a free-standing (101) film of 6 cation layers cut from tetragonal (P42/nmc) HfO2, indexed on a 3.6 × 3.6 × 5.2 Å cell, bare, doped with 1 Ca for Hf and 1 O vacancy per 45 Å² cell, dopants in the outermost cation layer
functional: LDA on r²SCAN+rVV10 geometries
remark: the same calculation in r2SCAN+rVV10 missed its lab check; includes the doped film's leaving its phase; the doped film is only metastable with the dopants in the middle
segregation energy from the film's middle (negative if favorable): -2.132 eV per Ca

substrate-free film of 7 cation planes cut parallel to (100) from a halite-type MgO crystal (Fm-3m), 3×3 cell, bare, doped with 1 Ca for Mg per 79 Å² cell, dopants in the outermost cation layer
functional: r²SCAN on r²SCAN+rVV10 geometries
remark: the same calculation in r2SCAN+rVV10 missed its lab check
segregation energy from the film's middle (negative if favorable): -1.123 eV per Ca